First-principles data

HSE06 hybrid DFT gives Rb3Ag2NiCl8 (space group P-3m1, no. 164) a calculated energy gap of 0.00 eV.